DFT results

Calculations on amorphous 94.2TiO2·5.8Ta2O5 with r2SCAN with HSE06's shift (remark: a learned potential made the glass) yield a calculated Tauc gap of 4.09 eV and a refractive index at 633 nm of 2.397.
With r2SCAN with HSE06's shift, we obtain for a-As10Sb48Te27Se15 (remark: a learned potential made the glass; this method failed a lab check: Tauc gap, between like materials) a calculated Tauc gap of 0.580 eV.
Calculations on amorphous Ge22Sb6Te72 with a learned potential yield a density of 5.455 g/cm³, a number density of 28.53 atoms/nm³ and a mean coordination of 2.715.
Calculations on amorphous 33.3B2O3·52ZnO·14.7TiO2 with r2SCAN+rVV10 (remark: a learned potential made the glass) yield a density of 3.673 g/cm³, a Young's modulus of 71.7 GPa, a mean coordination of the cations of 3.90, a mean bond length of 1.737 Å and a formation energy of -2.31 eV/atom.